Computed values

With r2SCAN, we obtain for Sc$_4$PtB$_2$As (I4/mcm, No. 140) a calculated band gap of 0.00 eV.